We ran Boltzmann equation in r2SCAN+U on Ca2Ti3O8 (space group C2/m) and found that its wave-like tunneling fraction of the lattice thermal conductivity at 300 K from the Boltzmann transport equation with r2SCAN+U is 15.27 %, its ratio of κ_ph along the most conductive direction to that along the least conductive (300 K, Boltzmann equation, r²SCAN+U) is 1.36, its lattice thermal conductivity along the least conductive direction at 300 K (BTE, r2SCAN+U) is 3.93 W m⁻¹ K⁻¹, its average phonon linewidth-to-frequency ratio at 300 K from the Boltzmann transport equation with r2SCAN+U is 4.83 % and its r2SCAN+U direction-averaged lattice thermal conductivity κ_L at 300 K is 4.57 W m⁻¹ K⁻¹.

When NiWO4 (space group P2/c) is calculated with Boltzmann equation in r2SCAN+U, the wave-like tunneling fraction of the lattice thermal conductivity at 300 K from the Boltzmann transport equation with r2SCAN+U is 3.00 % and the average phonon linewidth-to-frequency ratio at 300 K from the Boltzmann transport equation with r2SCAN+U is 1.60 %.

We ran Boltzmann equation in r2SCAN+U on Sr4Mn3O10 (space group Cmce) and found that its wave-like tunneling fraction of the lattice thermal conductivity at 300 K from the Boltzmann transport equation with r2SCAN+U is 26.49 % and its average phonon linewidth-to-frequency ratio at 300 K from the Boltzmann transport equation with r2SCAN+U is 3.13 %.

When juangodoyite Na2Cu(CO3)2 is calculated with Boltzmann equation in r2SCAN+U, the wave-like tunneling fraction of the lattice thermal conductivity at 300 K from the Boltzmann transport equation with r2SCAN+U is 24.00 % and the average phonon linewidth-to-frequency ratio at 300 K from the Boltzmann transport equation with r2SCAN+U is 5.50 %.

We ran Boltzmann equation in r2SCAN+U on β-NiC2O4 and found that its wave-like tunneling fraction of the lattice thermal conductivity at 300 K from the Boltzmann transport equation with r2SCAN+U is 3.00 % and its mode-averaged phonon linewidth normalized by frequency at 300 K in r2SCAN with a Hubbard U correction is 1.6 %.

We ran Boltzmann equation in r2SCAN+U on triclinic FeVO4 and found that its wave-like tunneling fraction of the lattice thermal conductivity at 300 K from the Boltzmann transport equation with r2SCAN+U is 16.88 % and its average phonon linewidth-to-frequency ratio at 300 K from the Boltzmann transport equation with r2SCAN+U is 2.52 %.

We ran Boltzmann equation in r2SCAN+U on CuTaO3 (space group C2/m) and found that its wave-like tunneling fraction of the lattice thermal conductivity at 300 K from the Boltzmann transport equation with r2SCAN+U is 10.38 %, its ratio of κ_ph along the most conductive direction to that along the least conductive (300 K, Boltzmann equation, r²SCAN+U) is 2.82, its lattice thermal conductivity along the least conductive direction at 300 K (BTE, r2SCAN+U) is 1.81 W m⁻¹ K⁻¹, its average phonon linewidth-to-frequency ratio at 300 K from the Boltzmann transport equation with r2SCAN+U is 2.95 % and its κ_l,avg (300 K, phonon BTE, r2SCAN+U) is 3.10 W m⁻¹ K⁻¹.

Measurements on MgTiO3 (R-3) find a thermal conductivity of 6.7 W/(m K) (ceramic, 298 K, 1.7% porosity). When geikielite (MgTiO3) (space group R-3) is calculated with Boltzmann equation in r2SCAN+U, the wave-like tunneling fraction of the lattice thermal conductivity at 300 K from the Boltzmann transport equation with r2SCAN+U is 4.45 %, the ratio of κ_ph along the most conductive direction to that along the least conductive (300 K, Boltzmann equation, r²SCAN+U) is 1.08, the lattice thermal conductivity along the least conductive direction at 300 K (BTE, r2SCAN+U) is 11.65 W m⁻¹ K⁻¹, the average phonon linewidth-to-frequency ratio at 300 K from the Boltzmann transport equation with r2SCAN+U is 1.70 % and the r2SCAN+U direction-averaged lattice thermal conductivity κ_L at 300 K is 12.2 W m⁻¹ K⁻¹.

When Co4Ta2O9 (space group P-3c1) is calculated with Boltzmann equation in r2SCAN+U+rVV10, the wave-like tunneling fraction of the lattice thermal conductivity at 300 K from the Boltzmann transport equation with r2SCAN+U is 8.94 % and the average phonon linewidth-to-frequency ratio at 300 K from the Boltzmann transport equation with r2SCAN+U is 2.65 %.

When Cu4O(PO4)2 (space group Pnma) is calculated with Boltzmann equation in r2SCAN+U, the wave-like tunneling fraction of the lattice thermal conductivity at 300 K from the Boltzmann transport equation with r2SCAN+U is 23.65 % and the average phonon linewidth-to-frequency ratio at 300 K from the Boltzmann transport equation with r2SCAN+U is 4.20 %.

When MgV3O8 (space group P21/c) is calculated with Boltzmann equation in r2SCAN+U, the wave-like tunneling fraction of the lattice thermal conductivity at 300 K from the Boltzmann transport equation with r2SCAN+U is 32.98 % and the average phonon linewidth-to-frequency ratio at 300 K from the Boltzmann transport equation with r2SCAN+U is 3.53 %.

When Ga2VO4 (space group Imma) is calculated with Boltzmann equation in r2SCAN+U, the wave-like tunneling fraction of the lattice thermal conductivity at 300 K from the Boltzmann transport equation with r2SCAN+U is 1.60 % and the mode-averaged phonon linewidth normalized by frequency at 300 K in r2SCAN with a Hubbard U correction is 1.1 %.